Simulation summary

## ordered In0.4Ga0.2Al0.4Sb (#160)
HSE12 results
computed electronic band gap: 0.83 eV

## Ag4CaSb2 (#166)
optB88-vdW results
computed electronic band gap: 0.00 eV

## Ga4NPAs2 (#82)
DFT-HSE06 results
computed electronic band gap: 1.26 eV

## CuAgF6 (#148), +2.4% biaxial strain in (11-20), no Poisson relaxation
HISS results
computed electronic band gap: 3.39 eV

## In3AlAs4 (R3m), +2.4% uniaxial strain along [11-20], other dimensions held
HSE12s results
computed electronic band gap: 0.71 eV

## LaPtP (P63/mmc), on the lattice of LaPtAs
LDA+SOC results
computed electronic band gap: 0.00 eV

## Al2Zn3S5Se (#146), (0001) in-plane biaxial strain of -0.5%
RS-DDH results
computed electronic band gap: 3.79 eV

## BiP3 (#146)
DFT-HSE06 results
computed electronic band gap: 1.14 eV

## NiAuPb2 (P-3m1), -3.6% biaxial strain in the (10-10) plane
DFT-r2SCAN results
computed electronic band gap: 0.00 eV

## ordered Ga0.5Al0.5N (#122), (001) in-plane biaxial strain of -2.25%
mTASK results
computed electronic band gap: 4.32 eV

## Mo5Ti3 (#229)
r2SCAN+SOC results
computed electronic band gap: 0.00 eV

## Sc3GaN4 (Pmmm)
DFT-r2SCAN results
computed electronic band gap: 0.91 eV

## Zn2Ag3CuY (#42)
DFT-PBEsol results
computed electronic band gap: 0.00 eV

## Zr6PtCu (Pm-3)
DFT-HSE06 results
computed electronic band gap: 0.00 eV

## PbNiO3 (#148)
DFT-HSE06 results
remark: doubtful: it relaxed to a cell whose proportions differ from the given one's by over 8%
computed electronic band gap: 2.11 eV

## In3PdIr2Mg3 (#189)
r2SCAN+SOC results
computed electronic band gap: 0.00 eV

## ordered PtSSe0.5Te0.5 (#6), +1.5% [010]/[100] shear strain
DFT (LDA) results
computed electronic band gap: 0.00 eV

## TaSiP (#129)
DFT-HSE06 results
computed electronic band gap: 0.00 eV

## Sc2Mg2S2Se3 (#164), cell parameters taken from Mg2Ga2S2Se3
DD-RSH-CAM results
computed electronic band gap: 2.14 eV

## Hf2ZrSSe5 (#156)
r2SCAN+rVV10 results
computed electronic band gap: 0.69 eV

## GaBP2 (#115), pressurized to 2 GPa
DFT-PBEsol results
computed electronic band gap: 0.17 eV

## MAX-phase AlTi2N, -2% axial strain in the [1-100] direction
DFT-HSE06 results
computed electronic band gap: 0.00 eV
observed: unstrained AlTi2N (MAX phase, P63/mmc): band gap = 0 eV (a metal, no gap)

## Sn2Zn2La3 (#71)
AM05 results
computed electronic band gap: 0.00 eV

## Cu2CaSiSe4 (#121), cell parameters taken from CaCu2SiS4
evGW0@r2SCAN results
remark: doubtful: the k-mesh, or the interpolation on it, may be too coarse
computed electronic band gap: 1.95 eV